First-principles data

When B33 ZrNi(001) surface (12.2 Å thick film) is calculated with GGA-PBE, the work function is 3.85 eV.
When a neutral oxygen interstitial (O_i) in cuprite Cu2O (oxygen-rich, 24 atoms/cell) is calculated with MACE-MPA-0+D3(BJ) (machine-learned potential), the formation enthalpy is -0.65 eV.